formula, symmetry, system, functional, remark, net μ_spin per cell [Bohr magnetons], maximum spin magnetic moment on a single atom [Bohr magnetons]
Al3In3P2Sb4, No. 156, "neutral P-site vacancy (next to 4 Al), 36 atoms per supercell", LDA, doubtful, 0.005, 0.001